When Sn2AsS (R-3m) is calculated with DFT-HSE06, the volume is 23.8 Å³ per atom.
When TaV₃Pt₄ (I4/mmm) is calculated with DFT-PBEsol, the longitudinal speed of sound in a polycrystal is 5.421 km/s, the transverse speed of sound in a polycrystal is 3.079 km/s and the elastic Debye temperature is 419.6 K.